First-principles data

DFT (LDA) predicts that trigonal ordered Sn0.75Ge0.25 (P3m1, no. 156) (remark: doubtful: it includes the strain energy of another functional's geometry) has an E_f of 0.07 eV/atom.
DFT-PBE gives Cs2InBiBr5Cl (I4mm) an E_f of -1.33 eV/atom.
DFT-PBEsol gives a sheet of Sn3GeTe2S2Se4 an E_f of -0.20 eV/atom.
PBE+D3(BJ) gives cubic NaAg3Li4S4 (P-43m, no. 215) an E_f of -0.86 eV/atom.
MACE-MPA-0 (machine-learned potential) predicts that CuPt-ordered GaAlAs2 (R3m) has an E_f of -0.42 eV/atom.
optB88-vdW predicts that monoclinic Na2TaNbO6 (C2, no. 5) has an E_f of -2.82 eV/atom.
DFT-PBEsol gives TaAs2 (C2/m) an E_f of -0.52 eV/atom.
SevenNet-0 (machine-learned potential) gives orthorhombic LaLuO3 (lanthanum lutetium oxide) (Imma, no. 74) an E_f of -3.58 eV/atom.
DFT-PBE predicts that rhombohedral Ag3SbSe3 (R3c, no. 161) has an E_f of -0.13 eV/atom.
PBE+D3(BJ) predicts that monoclinic PdTa2S2Se4 (C2/m, no. 12) has an E_f of -0.75 eV/atom.
DFT-PBEsol gives tetragonal Nb3C2 (P4/mbm, no. 127) an E_f of -0.27 eV/atom.
PET-OMAD-S+D3(BJ) (machine-learned potential) predicts that monoclinic Bi2In2As3Br3 (Cm, no. 8) has an E_f of -0.38 eV/atom.
DFT-PBE gives orthorhombic Y3BiO4S2 (Amm2, no. 38) (remark: doubtful: it includes the strain energy of another functional's geometry) an E_f of -2.51 eV/atom.
PBE+D3(BJ) gives a 2D sheet of 3R-niobium disulfide (layer number N = 1) an E_f of -1.06 eV/atom.
revTPSS gives PbSb2O6-type calcium metaantimonate (P-31m, no. 162) (remark: doubtful: it includes the strain energy of another functional's geometry) an E_f of -1.97 eV/atom.
PBE+D3(BJ) gives a 2D sheet of orthorhombic ScVTe10 (Amm2, no. 38) (layer number N = 1) an E_f of -0.18 eV/atom.
vdW-DF-cx predicts that a 2D sheet of rhombohedral NbSSe (R3m, no. 160) (layer number N = 1) (remark: doubtful: it includes the strain energy of another functional's geometry) has an E_f of -0.97 eV/atom.
DFT-PBE gives Ti3InO6 (R3) an E_f of -2.47 eV/atom.
WC gives Ba2PbHfO6 (Fm-3m) (remark: doubtful: it includes the strain energy of another functional's geometry) an E_f of -2.59 eV/atom.
r2SCAN+D4 gives tetradymite-type Sb2SeTe2 (remark: doubtful: it includes the strain energy of another functional's geometry) an E_f of -0.19 eV/atom.
PBEsol+D3 predicts that a 2D sheet of triclinic Sn3Se2S4 (P-1, no. 2) (layer number N = 1) (remark: doubtful: it includes the strain energy of another functional's geometry) has an E_f of -0.41 eV/atom.
SevenNet-0 (machine-learned potential) gives a 2D sheet of monoclinic AgBP2S6 (C2, no. 5) (layer number N = 1) (remark: doubtful: it includes the strain energy of another functional's geometry) an E_f of -0.17 eV/atom.
DFT-PBE gives Nb3MoCo8 (P-4m2) an E_f of -0.11 eV/atom.
PBE+D3(BJ) predicts that a 2D sheet of monoclinic Hf2TiSnS8 (P2/m, no. 10) (layer number N = 1) has an E_f of -1.20 eV/atom.
DFT-PBEsol gives orthorhombic zinc germanium nitride an E_f of -0.30 eV/atom.
rev-vdW-DF2 gives a 2D sheet of monoclinic BiSbSeTe2 (P2/m, no. 10) (layer number N = 1) an E_f of -0.17 eV/atom.
PET-OMat-S (machine-learned potential) gives orthorhombic Al3AsPSb (C2221, no. 20) an E_f of -0.38 eV/atom.
DFT-PBEsol gives trigonal PdAuSn2 (P-3m1, no. 164) an E_f of -0.40 eV/atom.
r2SCAN+D4 gives a 2D sheet of rhombohedral InGaSSe (R3m, no. 160) (layer number N = 1) (remark: doubtful: it includes the strain energy of another functional's geometry) an E_f of -0.62 eV/atom.
DFT-PBEsol gives Na6ZnGe2 (C2/m) an E_f of -0.09 eV/atom.
DFT-PBE predicts that TaNbB4 (Immm) has an E_f of -0.69 eV/atom.
DFT-PBE predicts that hexagonal ordered AgAl0.25In0.75 (P-6m2, no. 187) has an E_f of 0.03 eV/atom.